When monoclinic Tl2PdHgCl6 (C2/m, no. 12) is calculated with r2SCAN+SOC, the ΔEf is -0.90 eV atom⁻¹.
We ran HISS on TaRuNiCu (Pmmm) (-2.4% biaxial strain in the (001) plane, other dimensions held) (remark: without LO-TO splitting) and found that its ω_max(Γ) is 292 1/cm.
When trigonal SrPtSO6 (P312, no. 149) is calculated with PBEsol, the volume per atom is 12.3 A^3/atom.
We ran PBEsol on trigonal LiYSTe (P3m1, no. 156) and found that its average high-frequency dielectric constant is 6.457, its orientationally averaged refractive index in the long-wavelength limit is 2.541 and its optical anisotropy Δn (ne − no) is -0.482.
We ran r²SCAN on hexagonal Ti2PtPdGa2 (P-6m2, no. 187) (at 12 GPa) and found that its frequency of the lowest Γ-point optical mode (negative values denote imaginary frequencies) is 80.62 1/cm.
We ran r²SCAN on CuAgAl2O4 (I-4) and found that its ΔEf is -2.07 eV atom⁻¹.
We ran GW (G0W0@PBE) on rhombohedral CdGa4P4Se (R3m, no. 160) (-0.5% [0001] uniaxial strain) and found that its calculated bandgap energy is 2.12 eV.
We ran PBEsol+DMFT on tetragonal YNi2Si2 (I4/mmm, no. 139) ((110) plane strained biaxially by -2%) and found that its calculated bandgap energy is 0.00 eV.
When rhombohedral Ge3C (R-3m, no. 166) ((0001) plane strained biaxially by +1.6%) is calculated with HSE06, the volume per atom is 17.7 A^3/atom.
We ran LDA on cubic Ti6InPb (Pm-3, no. 200) and found that its volume per atom is 17.0 A^3/atom.
We ran MACE-MPA-0 (machine-learned potential) on rhombohedral ZnWF6 (R-3, no. 148) (remark: without LO-TO splitting) and found that its ω_max(Γ) is 618 1/cm.
When monoclinic Cs2Cd2SPo2 (C2/m, no. 12) is calculated with HSE06, the volume per atom is 40.3 A^3/atom.
When monoclinic Ba2N2Te (C2/m, no. 12) is calculated with HSE06, the bulk modulus is 37 GPa.
We ran PBEsol on orthorhombic VPd (Pmma, no. 51) and found that its volume per atom is 13.6 A^3/atom.
When O3-NaCoO2 (R-3m) (-1% biaxial strain in the (0001) plane) is calculated with LDA, the E_strained − E_unstrained is 2.310 meV/atom and the average in-plane normal stress (+ tensile, − compressive) is -4.209 GPa.
We ran PBEsol on rhombohedral TlHCl2 (R-3m, no. 166) (remark: without LO-TO splitting) and found that its ω_max(Γ) is 857 1/cm.
We ran evGW0@r2SCAN on tetragonal Tl2PtBr5Cl (I4mm, no. 107) and found that its calculated bandgap energy is 3.17 eV.
When monoclinic Ag3NbS2TeSe (Cm, no. 8) is calculated with HSE06 (remark: doubtful: it includes the strain energy of another functional's geometry), the enthalpy of mixing ΔH_mix from the Cmm2 end members Ag3NbS2Se2 and Ag3NbS2Te2 is -2.141 meV/atom.
We ran HSE06 on tetragonal Mg2CuGaSe4 (I-42m, no. 121) (at the lattice parameters of Mg2CuGaS4) and found that its calculated direct band gap is 2.889 eV.
When orthorhombic RaMg2TeS2 (Immm, no. 71) is calculated with PBEsol, the volume per atom is 26.4 A^3/atom.
We ran PBEsol on tetragonal NbCu3 (P4/nmm, no. 129) and found that its ΔEf is 0.04 eV atom⁻¹.
We ran vdW-DF3-opt2 on tetragonal Ba2SrZn (P4mm, no. 99) and found that its volume per atom is 43.0 A^3/atom.
We ran r²SCAN on tetragonal ScHfTaO6 (P42nm, no. 102) (+3% [100] uniaxial strain) and found that its frequency of the lowest Γ-point optical mode (negative values denote imaginary frequencies) is 62.13 1/cm, its average high-frequency dielectric constant is 4.665 and its orientationally averaged refractive index in the long-wavelength limit is 2.160.
We ran HSE06 on Ta3VPt4 (I4/mmm) and found that its ΔEf is -0.76 eV atom⁻¹.